* hafnium niobium nickel silicide HfNbNiSi2 in C2/m, #12, neutral hafnium self-interstitial, 30-atom supercell, elemental reference states: PET-OMat-S (machine-learned potential) formation energy 5.13 eV
* Sr2Au3AgGa4 in C222, Cu substituting for Au (5-fold site), 1 in 9: vdW-DF2 density of states within about 0.4 eV of the Fermi level 0.545 states/eV per atom
* yttrium scandium gallium nitride Y6ScGaN8 in R-3m, #166, neutral yttrium-site vacancy (site 3 of 3), 48 atoms/cell: r2SCAN (remark: doubtful: the moment doesn't fit the electron count, so bands are partly filled on this k-mesh) net spin moment of the cell 2.212 μB, largest spin moment on one atom 0.377 μB
* La2STe2 (010) in Cmc21, #36, 8.8 Å thick film: r2SCAN electron affinity 2.45 eV
* platinum boride PtB, (100) film, roughly 8 Å in thickness, outermost Pt sites occupied by Pd: HSE06 density of states within about 0.2 eV of the Fermi level 0.359 states/eV per atom
* VNbCSn in P-3m1, #164, neutral carbon-site vacancy (next to 6 V), 32-atom supercell, elemental reference states: HSE06 (remark: doubtful: it includes the strain energy of another functional's geometry) formation energy 1.83 eV
* GaAl5N4P2 in Cm, #8, neutral aluminum-site vacancy (site 3 of 5), 24 atoms/cell: HSE06 calculated widest gap near the Fermi level 0.289 eV, calculated gap between filled and empty levels 0.000 eV
* zirconium platinum silicide Zr4PtSi in P4/mcc, #124: PET-MAD-S 1.6 (machine-learned potential) (remark: without LO-TO splitting) highest zone-center phonon frequency 304 cm⁻¹
* intermetallic Rh3Ni (100) in I4/mmm, #139, 3.7 Å thick film: r2SCAN (remark: doubtful) net magnetic moment 1.21 μB per atom
* intermetallic CuInGa3 in P21/m, #11: PBEsol density of states within about 0.2 eV of the Fermi level 0.345 states/eV per atom
* intermetallic Hf3Zr3GaBi2 in P-62m, #189: r2SCAN density 10.71 g/cm³, mean distance to the nearest neighbour 2.860 Å, lattice constant a 7.631 Å, lattice constant c 3.989 Å, mean distance from Hf to its 11 nearest neighbours 3.110 Å, mean distance from Zr to its 11 nearest neighbours 3.219 Å
* zirconium selenide ZrSe2 in P4/nmm, #129, antimony-for-selenium substitution (8-fold site), on 1 of 16 sublattice sites: r2SCAN substitution energy 2.26 eV
* Sc2Co2GeSi in P4mm, #99: PBEsol volume 15.1 Å³ per atom
* barium scandium iridium oxide Ba2ScIrO6 in Fm-3m, #225, neutral scandium self-interstitial, 30-atom supercell, elemental reference states: r2SCAN+rVV10 (remark: doubtful: it includes the strain energy of another functional's geometry) formation energy -2.05 eV
* intermetallic In5Ga2Sn4 in C2/m, #12, neutral tin-site vacancy (8-fold site), 33-atom supercell, elemental reference states: LDA (remark: doubtful: it includes the strain energy of another functional's geometry) formation energy 0.56 eV
* intermetallic TiTa2Ru6Al3 in P-3m1, #164, neutral tantalum-site vacancy, 36 atoms/cell: r2SCAN+SOC density of states within about 0.4 eV of the Fermi level 0.616 states/eV per atom